First-principles data

At the HSE06 band edges on the r²SCAN+rVV10 line-up level, a shorted capacitor of polar (Pca21) Hf0.5Zr0.5O2 (111) between Ir(111) electrodes (6 cation planes thick, ordered alloy, fcc Ir strained to fit the film, abrupt single-domain model, polarization counted from cubic fluorite, with 1/2 O removed for each outermost cation at its top interface, polarized toward the top interface) (remark: this method missed its lab check) shows an electron injection barrier at the electrode from which the polarization points away of 2.49 eV, an electron barrier height for polarization directed toward the interface of 2.39 eV, a hole injection barrier at the electrode from which the polarization points away of 3.24 eV and a hole barrier height for polarization directed toward the interface of 3.34 eV.

According to TASK on r²SCAN+rVV10 geometries, a polar Pca2_1 Hf0.5Zr0.5O2(001) slab between the Ti faces of two TiN(111) electrodes shorted together (8 cation planes thick, ordered alloy, rock-salt TiN strained to fit the film, abrupt single-domain model, polarization counted from cubic fluorite, with Ta in place of all the outermost cations and 1/2 O added for each outermost cation at its top interface, polarized toward the top interface) (remark: the same calculation in HSE06 missed its lab check) has an electron injection barrier at the electrode from which the polarization points away of 1.19 eV, an electron barrier height for polarization directed toward the interface of 1.48 eV, a hole injection barrier at the electrode from which the polarization points away of 4.16 eV and a hole barrier height for polarization directed toward the interface of 3.86 eV.

At the LDA on r²SCAN+rVV10 geometries level, a shorted capacitor of polar (Pca21) Hf0.5Zr0.5O2 (111) between Pt(111) electrodes (6 cation planes thick, ordered alloy, fcc Pt strained to fit the film, abrupt single-domain model, polarization counted from cubic fluorite, with 1/2 O added for each outermost cation at its top interface, polarized away from the top interface) (remark: the same calculation in HSE06 missed its lab check; an electrode reconstructed) shows an electron injection barrier at the electrode from which the polarization points away of 2.76 eV, an electron barrier height for polarization directed toward the interface of 2.07 eV, a hole injection barrier at the electrode from which the polarization points away of 1.19 eV and a hole barrier height for polarization directed toward the interface of 1.88 eV.